{"compound": "AgCo2NiF8", "system": "slab model of the (010) surface, ca. 10 Å thick, in the ordered crystal's own setting, outermost F sites occupied by Cl", "method": "r²SCAN", "work function [eV]": 6.6}
{"compound": "TaPd", "space_group": "P4/nmm", "system": "(110) facet, 11.6 Å slab", "method": "r2SCAN+SOC", "work function [eV]": 4.6}
{"compound": "Hf2Ni2Zn3", "space_group": "C2/m", "system": "(100) facet, 8.2 Å slab", "method": "HISS+SOC", "work function [eV]": 3.7}
{"compound": "corundum-type V2O3", "space_group": "R-3c", "system": "(11-20) surface, 7.2 Å film", "method": "r²SCAN", "remark": "doubtful: the cells may be in different spin or electronic states, so their differences needn't come from the stated change", "work function [eV]": 4.3, "experiment": "V2O3 (R-3c): work function = 4.9 eV (photoemission spectroscopy)"}
{"compound": "Sr3P2", "space_group": "P-3m1", "system": "(10-10) surface, 13.2 Å film", "method": "GGA-PBEsol", "work function [eV]": 3.5}
{"compound": "ZrMoTe4", "space_group": "Cm", "system": "nanosheet, 2 monolayers", "method": "rev-vdW-DF2", "work function [eV]": 5.2}
{"compound": "L12 Ni3Fe", "system": "(311) facet, 4.2 Å slab", "method": "LDA", "work function [eV]": 4.7}
{"compound": "La2AgSn2", "space_group": "P4/mbm", "system": "(100) facet, 7.6 Å slab", "method": "HSE", "work function [eV]": 2.7}
{"compound": "CsCo2P2", "space_group": "I4/mmm", "system": "(100) facet, 3.6 Å slab", "method": "r²SCAN", "work function [eV]": 4.0}
{"compound": "Ca2O2Cl3", "space_group": "C2/m", "system": "(010) facet, 10.0 Å slab", "method": "GGA-PBEsol", "work function [eV]": 5.9}
{"compound": "Fe2Pt5Ni3", "space_group": "P4/mmm", "system": "(101) facet, 10.6 Å slab", "method": "GGA-PBEsol", "work function [eV]": 5.0}
{"compound": "ZrTiPd", "space_group": "P4/mmm", "system": "(101) facet, 12.2 Å slab", "method": "r2SCAN+D3(BJ)-ATM", "work function [eV]": 3.2}
{"compound": "NaAlP2Se6", "system": "neutral aluminum monovacancy (V(Al)) in a sheet, supercell of 40 atoms", "method": "GGA-PBEsol", "remark": "doubtful", "work function [eV]": 5.8}
{"compound": "Zr4Zn2S", "space_group": "C2/m", "system": "(100) surface, 13.3 Å film", "method": "GGA-PBEsol", "work function [eV]": 3.7}
{"compound": "CaPdNiP2", "space_group": "I-4m2", "system": "(100) facet, 4.0 Å slab", "method": "MS-B86bl", "work function [eV]": 3.6}
{"compound": "Ag3Al7", "space_group": "C2/m", "system": "(110) surface, 5.8 Å film", "method": "r²SCAN", "work function [eV]": 4.1}
{"compound": "Pt2NiZn", "space_group": "I4/mmm", "system": "(100) surface, 3.9 Å film", "method": "AM05", "remark": "doubtful", "work function [eV]": 4.8}
{"compound": "OsTe2", "system": "(010) film, about 13 Å thick", "method": "r²SCAN", "work function [eV]": 4.8}
{"compound": "Ba4CaAg", "space_group": "P4/mmm", "system": "(110) facet, 5.8 Å slab", "method": "HISS", "work function [eV]": 2.3}
{"compound": "Pt2Ni", "space_group": "I41/amd", "system": "(001) surface, 5.7 Å film", "method": "vdW-DF-C09", "work function [eV]": 5.3}
{"compound": "CaZrIr2", "space_group": "P4/mmm", "system": "(110) facet, 4.5 Å slab", "method": "HSE", "work function [eV]": 3.5}
{"compound": "PdAg2", "space_group": "Pnma", "system": "(001) facet, 18.1 Å slab", "method": "HISS", "remark": "doubtful", "work function [eV]": 4.5}
{"compound": "Zr3In", "system": "slab model of the (0001) surface, ~10 Å thick, outermost In replaced by Al", "method": "HSE", "work function [eV]": 4.0}
{"compound": "SmRh2B2C", "space_group": "I4/mmm", "system": "(100) facet, 3.8 Å slab", "method": "r²SCAN", "remark": "doubtful: the cell isn't fully relaxed", "work function [eV]": 3.8}
{"compound": "HfCoSi", "space_group": "Pnma", "system": "(001) facet, 14.0 Å slab", "method": "r²SCAN", "work function [eV]": 3.6}
{"compound": "CaNiGa2", "space_group": "Cmcm", "system": "(110) facet, 7.4 Å slab", "method": "r2SCAN+SOC", "work function [eV]": 4.0}
{"compound": "VMoTaO6", "space_group": "P-421m", "system": "(001) facet, 17.1 Å slab", "method": "GGA-PBEsol", "work function [eV]": 4.2}
{"compound": "SrLa4Te5", "space_group": "I4/mmm", "system": "(100) surface, 9.1 Å film", "method": "HSEsol", "work function [eV]": 2.7}
{"compound": "Ta4N5", "system": "slab model of the (100) surface, ~14 Å thick, outermost N replaced by C", "method": "optPBE-vdW", "work function [eV]": 4.0}
{"compound": "Nb2B3", "space_group": "Cmcm", "system": "(001) facet, 6.2 Å slab", "method": "HSE", "work function [eV]": 4.4}
{"compound": "WP2", "space_group": "C2/m", "system": "(010) surface, 9.4 Å film", "method": "HSE", "work function [eV]": 4.9}
{"compound": "WRh3Al2", "system": "slab model of the (101) surface, ~11 Å thick ({301} of the parent tetragonal lattice), outermost Al replaced by Ti", "method": "GGA-PBEsol", "work function [eV]": 3.8}